Computed values

Within PBEsol, ThBi [R-3m] is found to have a frequency of the lowest Γ-point optical mode (negative values denote imaginary frequencies) of 50.23 cm-1. Bi<sub>3</sub>NiPt [P2<sub>1</sub>/m] (pressurized to 2 GPa) was studied in HISS+SOC, where its computed band gap E<sub>g</sub> equals 0.00 eV.